Simulation summary

Q: What does r2SCAN give for PdPt3 (Pm-3m) (remark: doubtful)?
A: The density of states within about 0.4 eV of the Fermi energy is 1.440 states/eV per atom.

Task: estimate the PBE result for Si4Ge3C (P-43m).
Answer: density of states within about 0.4 eV of the Fermi energy 0.076 states/eV per atom

Task: estimate the PBEsol result for a neutral Al vacancy defect in C15 Al2Ce (cell size N_atoms = 24).
Answer: density of states within about 0.4 eV of the Fermi energy 1.920 states/eV per atom, spin polarization near the Fermi level 44.58 %, net magnetic moment of the simulation cell (spin only) 6.546 μ_B and largest local spin magnetic moment μ_spin 0.682 μ_B

Task: estimate the PBE result for a neutral Ti vacancy defect (next to 3 C and 3 N) in Ti3CN2 (P-3m1) (cell size N_atoms = 24).
Answer: density of states within about 0.4 eV of the Fermi energy 0.253 states/eV per atom

Q: What does PBE+D3 give for Cl at the Se position in beta-AuSe (1/18 substitution)?
A: The density of states within about 0.4 eV of the Fermi energy is 0.213 states/eV per atom.

Task: estimate the rev-vdW-DF2 result for O at the N position (site 2 of 2) in MoN (P31c) (1/16 substitution).
Answer: density of states within about 0.4 eV of the Fermi energy 0.372 states/eV per atom

Q: What does PBEsol give for Bi substituting for Ge (next to 5 Ge and 5 W) in WGeSi (Amm2) (1 in 8)?
A: The density of states within about 0.4 eV of the Fermi energy is 0.241 states/eV per atom.

Task: estimate the LAK result for ordered Zr0.5Ti0.5C (R-3m).
Answer: density of states within about 0.4 eV of the Fermi energy 0.136 states/eV per atom